Formula; Space group; Theory; Maximum local magnetic moment [μ_B]; Spontaneous magnetization [T]
CrNbO4; Imma; HSE; 2.45; 0.00